compound, symmetry, system, theory, result
intermetallic Ba2AuZn3, #69, -, r2SCAN, volume 28.0 Å³/atom
intermetallic YScAl, #63, -, r2SCAN, formation energy -0.32 eV/atom
dysprosium manganese silicide (DyMn2Si2), #139, (104) slab, r2SCAN, surface energy 1.72 J/m2
Ti8C2N3, R-3m, -, r2SCAN, formation energy -1.31 eV/atom